1. Cd1 Na2 S3 Se1 Si1 (P2): SOGGA11-X calculated E$_{g}$ 5.19 eV
2. Br6 Ti1 Zn1 (Fm$\bar{3}$m): PET-MAD-S 1.6 (machine-learned potential) lowest zone-centre optic mode frequency (negative when imaginary) -77.03 1/cm
3. Na1 O12 Sr4 Ta3 (Im$\bar{3}$m): r2SCAN+rVV10 formation energy from the elements -3.20 eV per atom
4. Hf1 Hg1 Zr4 (P4/mmm), on the lattice of HfZr4Zn: PET-OMat-S (machine-learned potential) G$_{VRH}$ 39.05 GPa, E$_{Hill}$ 104.6 GPa, elastic stiffness coefficient c$_{11}$ 154.7 GPa, elastic stiffness coefficient c$_{12}$ 62.13 GPa, elastic stiffness coefficient c$_{13}$ 102.3 GPa, elastic stiffness coefficient c$_{33}$ 143.5 GPa